* tetragonal LaOF [P4/nmm, No. 129], holes in the valence band: HSE06+SOC Seebeck coefficient α for a doping density of 1e+18/cm³ at 900 K 858 μV/K, Seebeck coefficient α for a doping density of 1e+19/cm³ at 900 K 659 μV/K, Seebeck coefficient α for a doping density of 1e+20/cm³ at 900 K 461 μV/K, Seebeck coefficient α for a doping density of 1e+21/cm³ at 900 K 262 μV/K
* Ag1 Cu2 P1 S4 [I-42m, No. 121], holes in the valence band: r²SCAN+SOC Seebeck coefficient α for a doping density of 1e+18/cm³ at 900 K 828 μV/K, Seebeck coefficient α for a doping density of 1e+19/cm³ at 900 K 630 μV/K, Seebeck coefficient α for a doping density of 1e+20/cm³ at 900 K 432 μV/K, Seebeck coefficient α for a doping density of 1e+21/cm³ at 900 K 235 μV/K